Computed values

Within PBEsol ΔSCF on r²SCAN+rVV10 geometries, a Hf atom (in C6H17HfN2O; bonded to 2 N and O, and to 2 O of the surface) of the adsorbed product of the step O-Hf(NEtMe)3* + H2O → O-Hf(NEtMe)2(OH)* + HNEtMe (earlier: Hf(NEtMe)4 binds at O-H and loses NEtMe as HNEtMe) on hydroxylated (-111) face of monoclinic-phase HfO2 bearing 2.3 terminal and 2.3 bridging OH groups per square nanometer (coverage 0.76 per nm²) (remark: its lab check passed, but had no case like this; the product may have lower forms; less sure for a transition metal in a compound) is found to have an EB(Hf 4f7/2) − EB(substrate Hf 4f7/2) of -0.48 eV.